DFT results

With PBE, we obtain for GST225 [P1, no. 1] (ordered, space group P1, 50% unlike pairs) an E − E(Cm ordering) of -3.269 meV/atom.
Calculations on gamma-trisilicon tetranitride (+0.8% isotropic strain within the (110) plane) with r²SCAN yield a strain energy per atom of 2.507 meV/atom and an average in-plane stress (tensile positive) of 6.394 GPa.
With PET-OMat-S (machine-learned potential), we obtain for FeNiC₂O₆ [R3̄, no. 148] (remark: not the ground state) an atomic volume of 9.8 Å³ per atom.
With PBEsol, we obtain for BaPbTi₂O₆ [Amm2, no. 38] a largest Ba–ligand distance in the first coordination shell of 2.922 angstrom.